Computed values

Within r2SCAN+rVV10 on rescaled r2SCAN geometries, the fluorine interstitial (F_i) in cubic palladium (Fm-3m) (lowest-energy site, F coordinated by 4 Pd, F from HF with H2 released) (remark: not checked against measurements; run without spin, though r2SCAN would give the crystal moments) is found to have a heat of solution without zero-point correction of 3.81 eV and an impurity solution energy after r2SCAN zero-point correction of 3.75 eV.
An ordered monolayer of the sulfonic acid C6H6O3S (R-SO3H → RSO3* + H*, R = phenyl, H* on a surface anion) on (-111) face of bare monoclinic ZrO2 (4.51 molecules/nm², 2 per cell) was studied in r2SCAN+rVV10 on rev-vdW-DF2 geometries (remark: this kind of calculation missed its lab check; such changes were mostly too negative), where its ΔΦ (vacuum level shift, no band bending) equals -1.32 eV.
Within LAK on r2SCAN geometries, a Ga atom (bonded to 5 O; 3.81 Å from the defect) at an O vacancy holding one H (charge +1; as H on metal; the missing O was bonded to 1 In and 3 Ga; nearest metals Ga at 1.9 Å, Ga at 1.9 Å, Ga at 2.4 Å, In at 2.7 Å and Ga at 3.2 Å) in amorphous In-Ga oxide (In:Ga = 1:2) (remark: such values missed their lab check; a learned potential made the glass) is found to have a C_Q(⁷¹Ga) of -22.4 MHz.
Within r2SCAN+rVV10, the band of the Mo-O stretch of O bonded to two Cu and Mo (one mode per cell) at the reacting site after the step MoO2Cl2 → MoO2Cl* + Cl* on bare Cu(100) (1.0 nm² cell) (remark: such values missed their lab check in r2SCAN+rVV10; the product may have lower forms) is found to have a harmonic vibrational wavenumber ν̃ of 740 cm⁻¹.
Within RPBE//rev-vdW-DF2, the reaction RuCl4* → RuCl3* + Cl* on Ru/Si-terminated CsCl-type RuSi(110) precovered with 12.3 H per nm² (0.97 nm² cell) (remark: the surface itself rearranges; the layer rearranges into a higher form than its reference, and a lower one may exist; the saddle has no imaginary mode on a rigid slab; the reactant is unbound in this method, so this means little; the top lies below the separated reactants or products) is found to have a barrier height from the adsorbed reactant to the transition state of -0.14 eV.
Within rev-vdW-DF2 with spin-orbit coupling, a bilayer of H-WSTe (Te-W-S from the bottom) on H-WSTe (S-W-Te from the bottom) in AbA BcB stacking (stacking listed bottom to top, anions in uppercase) (remark: not checked against measurements) is found to have a splitting between the two highest valence bands at K of 51 meV and a V_top − V_bottom (mean electrostatic potential at each layer's atoms) of -15.7 mV.
Within harmonic transition-state theory on optB88-vdW//rev-vdW-DF2, the reaction chd* → cyclo[CH2CHCHCHCHCH]* + H* on Rh(111) precovered with 11.9 H per nm² (1.01 nm² cell, chd: 1,3-cyclohexadiene) (remark: the same calculation in rev-vdW-DF2 missed its lab check on clean surfaces' barriers; may be too fast, as any rise to the separated fragments isn't counted) is found to have a lg(k_fwd/s⁻¹) at 200 °C of 7.6, a lg(k_fwd/s⁻¹) at 300 °C of 8.5 and a lg(k_fwd/s⁻¹) at 400 °C of 9.1.
An O atom (neighbours Zn at 1.90 Å (which has 4 O), In at 2.07 Å (4 O), In at 2.10 Å (6 O); 3.11 Å from the defect) at an O vacancy holding two H (charge 0; as two H on metals; the missing O was bonded to 3 In and 1 Zn; nearest metals In at 2.0 Å, In at 2.1 Å, In at 2.4 Å, Zn at 2.7 Å and In at 3.3 Å) in amorphous In-Zn-O with In:Zn = 2:1 was studied in r2SCAN (remark: not checked against measurements; a learned potential made the glass; with the core hole its sign may differ), where its initial-state chemical shift of the O 1s binding energy from its mean in the defect-free film equals -0.42 eV and its change in the atom's initial-state O 1s binding energy on introducing the defect equals -0.56 eV.
Within r2SCAN, C on Si's site with added H near the interface of SiO2 on 4H-SiC(11-20) (6.8 Å into the 4H-SiC from interface 1) (remark: one site in one model; shallow levels aren't counted) is found to have an equilibrium charge state for EF = E_VBM of 4H-SiC of 1 e and a thermodynamically stable charge state with the Fermi level at the 4H-SiC CBM of -1 e.
Within RPBE//r2SCAN+rVV10, the reaction N-H* + Si3H8 → N-SiH2(SiH3)* + SiH4 (first ligand exchange) on β-Si3N4(0001) with respective NH2 and NH surface densities of 6.0 and 6.0 nm⁻² (simulation cell of area 1.50 nm²) (remark: r2SCAN+rVV10 missed its lab check on barriers; a higher saddle may lie on the way; the saddle covers only part of the step) is found to have a barrier height ΔE‡ referenced to the adsorbed reactant state of 1.49 eV, an energy of the transition state with respect to the infinitely separated reactants of 1.93 eV, a ΔE‡_rev (adsorbed products → TS) of 1.71 eV and an overall barrier height including desorption, max(Ej − Ei) over all states i and later states j of 1.93 eV.
Within r2SCAN ΔSCF, a complex of a substitutional yttrium impurity at the hafnium site and a substitutional scandium impurity at the hafnium site (YHf–ScHf) in ordered Hf0.5Zr0.5O2 (Pc) (polar orthorhombic phase, Hf and Zr in alternate (001) planes, charge 0, atom: O with 2 Zr at 2.07 to 2.20 Å, 1 Sc at 2.09 Å and 1 Y at 2.30 Å, 2.1 Å from the defect) (remark: such values missed their lab check) is found to have a ΔEB(O 1s) relative to the same site in the perfect lattice of -0.45 eV, an O 1s core-level binding energy shift relative to the average over O sites in the perfect crystal of -0.22 eV, an initial-state O 1s binding-energy shift with respect to the corresponding site in the pristine crystal of -0.45 eV and a final-state contribution to the O 1s core-level shift relative to the same site in the perfect crystal of 0.00 eV.
A Zn atom (bonded to 4 O and 1 H; to 4 O without the defect; 1.98 Å from the defect) at an O vacancy with one H 2.4 Å away (charge -1; as H on metal; the missing O was bonded to 2 In, 1 Ga and 1 Zn; the metals nearest to the vacant site are In at 1.5 Å, In at 1.8 Å, Zn at 2.6 Å, Ga at 2.9 Å and Zn at 3.7 Å) in amorphous mixed oxide of indium, gallium and zinc in the atomic proportions 5:1:3 was studied in r2SCAN (remark: not checked against measurements; a learned potential made the glass; it may ionize in a larger cell; metals trap two of the electrons, and in HSE06 such forms are almost never as stable as charge +1; without the cell's charged background, about 0.2 eV higher per unit of positive charge; with the core hole its sign may differ), where its initial-state chemical shift of the Zn 1s binding energy from its mean in the defect-free film equals -0.41 eV and its change in the atom's initial-state Zn 1s binding energy on introducing the defect equals -0.33 eV.
Within r2SCAN, an O atom (bonded to 3 Ga at 1.82 to 2.03 Å) in amorphous mixed oxide of indium, gallium and zinc in the atomic proportions 1:4:1 (pristine structure from quench run 3) (remark: such values missed their lab check; a learned potential made the glass) is found to have a C_Q (e²qQ/h) of ¹⁷O of 3.69 MHz and an electric-field-gradient (EFG) asymmetry η of 0.84.
A surface Ta atom (bonded to 2 H and 10 Ta; level with the adsorbate-free surface's top heavy atom; one of 2 alike) beside reacted AsH3 (split into As (on Ta) and 3 × H (on Ta)) on bare Ta(110) slab (surface coverage 0.81 nm⁻²) was studied in r2SCAN on r2SCAN+rVV10 geometries (remark: other products may be lower), where its ground-state Bader charge of Ta equals 0.32 e, its QTAIM charge of Ta in the presence of the core hole, including the hole's charge equals -0.39 e and its difference between the highest and lowest initial-state Ta 4f7/2 shifts of like atoms equals 0.12 eV.
A complex of a substitutional nitrogen impurity at the oxygen site and a substitutional calcium impurity at the hafnium site (NO–CaHf) in monoclinic hafnium oxide (defect charge 0, S = 1/2, O position (3 × Hf, d_avg = 2.08 Å), ~C1 point symmetry) was studied in HSE06, where its total calcium spin population equals 0.03 electrons, its total hafnium spin population equals 0.00 electrons, its total nitrogen spin population equals 0.72 electrons and its total oxygen spin population equals 0.26 electrons.
Si on La's site in hexagonal La2O3 (P-3m1) (charge 0, spin 1/2, about Cs symmetry, nucleus: Si with 4 O at 1.65 to 1.68 Å, part of the defect, 3.95 Å from the atom with the most spin) was studied in PBEsol on HSE06 geometries (remark: this charge is never the stable one; probably depends on the cell's size; the isotropic part lacks core polarization), where its Si-29 contact hyperfine constant equals -16.3 MHz and its anisotropic ²⁹Si hyperfine constant b (A∥ = a + 2b) equals -0.24 MHz.